Simulation summary

WMo3 (space group R-3m) (+2.4% uniaxial strain along [1-100]) was studied in PBE, where its average strain perpendicular to the loading direction equals -0.726 %.
Within LDA, Hf₂CN (space group R3̄m) (+3% uniaxial strain parallel to [0001]) is found to have an average strain perpendicular to the loading direction of -0.671 %.